Calculated properties

| crystal | system | theory | remark | result |
|---|---|---|---|---|
| amorphous InGaZnO4 | Zn atom (neighbours O at 1.87, 1.99, 2.00 and 2.02 Å; H at 1.84 Å; nearest metal Zn at 2.82 Å; 1.84 Å from the defect) at an O vacancy holding two H (charge +1; as two H on metals; the missing O was bonded to 2 In, 1 Ga and 1 Zn; nearest metals Ga at 2.1 Å, In at 2.2 Å, Zn at 2.3 Å, In at 2.5 Å and Zn at 3.2 Å) | HSE06 on r²SCAN geometries | a learned potential made the glass; the structure isn't a minimum in HSE06; this form is never the stable one in HSE06 | local s spin magnetization inside the PAW sphere -0.013 electrons; p-electron spin moment of the atom within its PAW sphere -0.004 electrons; spin-up minus spin-down d occupation in the atom's PAW sphere 0.070 electrons |
| amorphous SiO2 with 4.1 OH per nm² | reaction O-H* + WCl5 → O-WCl4* + HCl at a full inhibitor layer of (dimethylamino)trimethylsilane (bound by SiMe3(NMe2) + H* → SiC3H9* + C2H7N; 2.8 per nm²), less one molecule per cell,, 1.45 nm² cell, gas at 10 Pa | transition-state theory on r²SCAN+rVV10 | not checked against measurements; from a constrained structure, not a true saddle; one patch of a glass that a learned potential made; the slab has a lower form; with estimated vibrations | k_B T² d ln k/dT for the reaction from the adsorbed state at 400 °C 0.67 eV; log10 of the frequency factor for reaction of the adsorbed molecule in s⁻¹ at 400 °C 13.2; log k (base 10, k in s⁻¹) for the surface reaction from the adsorbed state at 400 °C 8.2; log10 of the rate constant of the reverse reaction in s⁻¹ at 400 °C 10.2; log10 of the reactive sticking probability at 400 °C -3.2 |